B2GP-PLYP-D3(BJ)//ωB97X-D3(BJ) predicts that electron-impact ion-pair formation from gas-phase Ta(O)H2 giving Ta(O)H⁺ and H⁻ (remark: not checked against measurements; a ground state's spin is unsure) has a thermochemical threshold Eth(0 K) of 10.35 eV. ωB97M-V//ωB97X-D3(BJ) gives dissociative electron attachment to gas-phase SnH2I2 yielding SnHI2⁻ + H (remark: not checked against measurements) a thermochemical threshold Eth(0 K) of -0.44 eV. B2GP-PLYP-D3(BJ)//ωB97X-D3(BJ) gives the gas-phase dissociative ionization e⁻ + Zn(OH)(dmap) → Zn(OH)⁺ + dmap + 2 e⁻ (dmap: 1-dimethylamino-2-propoxo) (remark: not checked against measurements) a thermochemical threshold Eth(0 K) of 13.04 eV. B2GP-PLYP-D3(BJ)//ωB97X-D3(BJ) gives the gas-phase dissociative electron attachment e⁻ + TiCl2(OMe)2 → TiCl(OMe)2 + Cl⁻ (remark: not checked against measurements) a thermochemical threshold Eth(0 K) of 0.75 eV. r2SCAN-D4//ωB97X-D3(BJ) predicts that the gas-phase dissociative ionization e⁻ + CuCp(PMe3) → CuCp + PMe3⁺ + 2 e⁻ (remark: not checked against measurements) has a thermochemical threshold Eth(0 K) of 10.16 eV. r2SCAN-D4//ωB97X-D3(BJ) gives the gas-phase dissociative electron attachment e⁻ + TeH(NEtMe) → TeH⁻ + NEtMe (remark: not checked against measurements) a thermochemical threshold Eth(0 K) of -0.57 eV. r2SCAN-D4//ωB97X-D3(BJ) gives the gas-phase dissociative electron attachment e⁻ + PtF4 → PtF3⁻ + F (remark: not checked against measurements) a thermochemical threshold Eth(0 K) of 0.11 eV. B2GP-PLYP-D3(BJ)//ωB97X-D3(BJ) predicts that dissociative electron capture by gaseous GeH2F2 to give GeHF2 + H⁻ (remark: not checked against measurements) has a thermochemical threshold Eth(0 K) of 2.98 eV. PBE0-D3(BJ)//ωB97X-D3(BJ) gives the reaction ReI5(g) + e⁻ → ReI4⁺(g) + I(g) + 2e⁻ (remark: not checked against measurements) a thermochemical threshold Eth(0 K) of 8.87 eV. r2SCAN-D4//ωB97X-D3(BJ) gives the reaction OsO3F2(g) + e⁻ → OsO3F⁺(g) + F(g) + 2e⁻ (remark: not checked against measurements) a thermochemical threshold Eth(0 K) of 12.70 eV. r2SCAN-D4//ωB97X-D3(BJ) gives dissociative ionization of gaseous Au(PH3) to Au + PH3⁺ + 2 e⁻ by electron impact (remark: not checked against measurements) a thermochemical threshold Eth(0 K) of 10.86 eV. r2SCAN-D4//ωB97X-D3(BJ) predicts that electron-impact polar dissociation of SnH gas to H⁻ + Sn⁺ (remark: not checked against measurements) has a thermochemical threshold Eth(0 K) of 9.11 eV. B2GP-PLYP-D3(BJ)//ωB97X-D3(BJ) gives the gas-phase dissociative ionization e⁻ + nPrNH2 → nPr + NH2⁺ + 2 e⁻ (parent molecule: propylamine) (remark: this method's mean absolute error is over its lab check's limit) a thermochemical threshold Eth(0 K) of 14.58 eV. B2GP-PLYP-D3(BJ)//ωB97X-D3(BJ) predicts that the gas-phase dissociative ionization e⁻ + SiF2(OiPr) → SiF2 + OiPr⁺ (rearranged) + 2 e⁻ (remark: not checked against measurements) has a thermochemical threshold Eth(0 K) of 8.60 eV. PBE0-D3(BJ)//ωB97X-D3(BJ) gives the gas-phase dissociative ionization e⁻ + CoCl2(PMe3) → CoCl2 + PMe3⁺ + 2 e⁻ (remark: not checked against measurements) a thermochemical threshold Eth(0 K) of 9.02 eV. PBE0-D3(BJ)//ωB97X-D3(BJ) gives the gas-phase dissociative ionization e⁻ + iPr-fmd → (CH3)2CHNCNCH(CH3)2 + H⁺ + 2 e⁻ (parent molecule: the neutral radical of the N,N'-diisopropylformamidinato ligand) (remark: not checked against measurements) a thermochemical threshold Eth(0 K) of 15.09 eV. B2GP-PLYP-D3(BJ)//ωB97X-D3(BJ) predicts that dissociative electron capture by gaseous TiCl3I to give TiCl2I + Cl⁻ (remark: not checked against measurements) has a thermochemical threshold Eth(0 K) of 0.59 eV. r2SCAN-D4//ωB97X-D3(BJ) predicts that dissociative electron capture by gaseous O2CH to give CO2 + H⁻ (parent molecule: the neutral radical of the formato ligand) (remark: not checked against measurements) has a thermochemical threshold Eth(0 K) of -1.00 eV. ωB97M-V//ωB97X-D3(BJ) gives the gas-phase dissociative ionization e⁻ + Co(CO)(NO)(SMe2) → Co(CO)(SMe2) + NO⁺ + 2 e⁻ (remark: not checked against measurements; far from the other functionals; spin-contaminated) a thermochemical threshold Eth(0 K) of 11.05 eV. r2SCAN-D4//ωB97X-D3(BJ) predicts that the gas-phase dissociative electron attachment e⁻ + RhCp(chd) → Rh(chd)⁻ + Cp (chd: 1,3-cyclohexadiene) (remark: not checked against measurements) has a thermochemical threshold Eth(0 K) of 3.90 eV. r2SCAN-D4//ωB97X-D3(BJ) gives the gas-phase ion-pair formation e⁻ + Ni(CO)3(thf) → Ni(CO)2(thf)⁻ (as loosely held pieces) + CO⁺ + e⁻ (thf: tetrahydrofuran) (remark: not checked against measurements; the double hybrid and the other functionals disagree) a thermochemical threshold Eth(0 K) of 15.00 eV. PBE0-D3(BJ)//ωB97X-D3(BJ) predicts that the gas-phase reaction e + OsF3 → OsF2 + F⁺ + 2e (remark: not checked against measurements) has a thermochemical threshold Eth(0 K) of 21.16 eV. B2GP-PLYP-D3(BJ)//ωB97X-D3(BJ) predicts that electron-impact production of H⁺ from gaseous CuH with neutral Cu and 2 free electrons in the final state (remark: not checked against measurements) has a thermochemical threshold Eth(0 K) of 16.17 eV. ωB97M-V//ωB97X-D3(BJ) gives the gas-phase ion-pair formation e⁻ + AlMe2(SiCl3) → AlMe2⁺ + SiCl3⁻ + e⁻ (remark: not checked against measurements) a thermochemical threshold Eth(0 K) of 6.25 eV. ωB97M-V//ωB97X-D3(BJ) gives the gas-phase dissociative ionization e⁻ + GaMe2(NH2) → GaMe2⁺ + NH2 + 2 e⁻ (remark: not checked against measurements) a thermochemical threshold Eth(0 K) of 9.86 eV. CCSD(T)//ωB97X-D3(BJ) predicts that the reaction ZrClI(g) + e⁻ → ZrCl⁺(g) + I(g) + 2e⁻ (remark: not checked against measurements) has a thermochemical threshold Eth(0 K) of 10.44 eV. B2GP-PLYP-D3(BJ)//ωB97X-D3(BJ) predicts that the gas-phase dissociative electron attachment e⁻ + Co(CO)(NO)(OH2) → Co(CO)(OH2)⁻ + NO (remark: not checked against measurements; a ground state's spin is unsure) has a thermochemical threshold Eth(0 K) of 0.88 eV. ωB97M-V//ωB97X-D3(BJ) predicts that the gas-phase ion-pair formation e⁻ + MoPhF5 → MoF5⁻ + Ph⁺ + e⁻ (remark: not checked against measurements; far from the other functionals) has a thermochemical threshold Eth(0 K) of 6.06 eV. r2SCAN-D4//ωB97X-D3(BJ) predicts that dissociative electron attachment to gas-phase SiH2(NSi2H6) producing SiH2⁻ and NSi2H6 (remark: not checked against measurements) has a thermochemical threshold Eth(0 K) of 2.45 eV. B2GP-PLYP-D3(BJ)//ωB97X-D3(BJ) gives dissociative electron capture by gaseous HfF3(OH) to give HfF2(OH) + F⁻ (remark: not checked against measurements) a thermochemical threshold Eth(0 K) of 3.57 eV. r2SCAN-D4//ωB97X-D3(BJ) gives the gas-phase dissociative electron attachment e⁻ + GaMe3(NMe3) → GaMe2(NMe3) + CH3⁻ (remark: not checked against measurements) a thermochemical threshold Eth(0 K) of 3.20 eV. ωB97M-V//ωB97X-D3(BJ) predicts that dissociative electron attachment to gas-phase RhH(CO)2 yielding Rh(CO)2⁻ + H (remark: not checked against measurements; unsure, as CCSD(T) disagrees) has a thermochemical threshold Eth(0 K) of 1.11 eV.